Computed values

Crystal; Space group; Functional; Remark; Formation enthalpy [eV per atom]
C₁₈H₁₀Cl₂O₂Te₂; P1̄; r2SCAN+rVV10; -; -0.09
Ni₄GeS₄Se; R3m; r²SCAN; -; -0.23
C₁₆H₄F₆P₂O₂; P1̄; r2SCAN+D3(BJ); -; -0.43
Mg4La4Zn3CdIn4; P-43m; PBEsol; -; -0.34
YRuPt; Imma; r²SCAN; -; -0.79
HgMnSeTe; P4̄m2; r²SCAN; not the ground state; -0.47
CsScMgF6; P312; SevenNet-0 (machine-learned potential); -; -3.55
MoSn₂S₅Se; Cm; vdW-DF-cx; doubtful: it includes the strain energy of another functional's geometry; -0.55